## InGaZnO₄ (amorphous, quench rate = 3 K/ps), In atom (bonded to 4 O and 1 H; to 4 O without the defect; 1.85 Å from the defect) at an O vacancy with one H 2.4 Å away (charge -1; as H on metal; the missing O was bonded to 2 Ga and 1 Zn; the metals nearest to the vacant site are Zn at 1.4 Å, Ga at 1.4 Å, Ga at 2.0 Å, Zn at 3.4 Å and Zn at 3.7 Å)
r2SCAN results
remark: such values missed their lab check, which had only other elements; a learned potential made the glass; it may ionize in a larger cell; metals trap two of the electrons, and in HSE06 such forms are almost never as stable as charge +1
¹¹⁵In nuclear quadrupole coupling constant (C_Q): 303 MHz
η_Q: 0.41

## In-Ga-O in the amorphous phase (In:Ga at. ratio 3:1), In atom (neighbours O at 2.07, 2.11, 2.15, 2.18, 2.26 and 2.40 Å; nearest metal In at 3.16 Å; 3.19 Å from the defect) at interstitial H (charge +1; as a hydroxyl; nearest metals In at 2.5 Å, In at 2.7 Å, In at 2.9 Å, In at 3.2 Å and In at 3.3 Å)
r2SCAN results
remark: such values missed their lab check, which had only other elements; a learned potential made the glass
¹¹⁵In nuclear quadrupole coupling constant (C_Q): 195 MHz
η_Q: 0.73